DFT results

With DFT (PBEsol), we obtain for a Nb-for-Ge substitution (Nb_Ge) in kesterite Cu2ZnGeTe4 (1 out of 4) (remark: doubtful: the moment doesn't fit the electron count, so bands are partly filled on this k-mesh) a calculated gap between filled and empty levels of 0.000 eV.

With HSE06+D3(BJ), we obtain for a neutral Pt monovacancy (V_Pt) (site 2 of 4) in HfPt4Se9Te in P3m1, trigonal (pure-element reservoirs, 45-atom supercell) (remark: doubtful: it includes the strain energy of another functional's geometry) a defect formation energy of 4.24 eV.

Calculations on Ba2RaAl3Si3H3 in R3, rhombohedral with DFT (r2SCAN) yield an energy of formation of -0.51 eV/atom.

Calculations on a neutral Mn monovacancy (V_Mn) in Cu4MnSe4 in I-42m, tetragonal (pure-element reservoirs, 36-atom supercell) with DFT (PBEsol) yield a defect formation energy of 1.05 eV.

With AM05, we obtain for a Sn-for-Si substitution (Sn_Si) in LaRhSi in P2_13, cubic (1 out of 8) (remark: doubtful: it includes the strain energy of another functional's geometry) a substitution energy of 0.87 eV.

With DFT (r2SCAN), we obtain for an I-for-S substitution (I_S) in RbTlS in P3m1, trigonal (1 out of 9) (remark: doubtful) a substitution energy of 0.57 eV.

With WC, we obtain for PdCuIn2Sn4 in P2/m a density of states within about 0.4 eV of the Fermi level of 0.453 states/eV per atom.

With DFT (PBEsol), we obtain for a film, in (100) orientation, of CoGe2 (~7 Å thick, outermost Co replaced by Ir) a density of states within about 0.2 eV of the Fermi level of 0.500 states/eV per atom.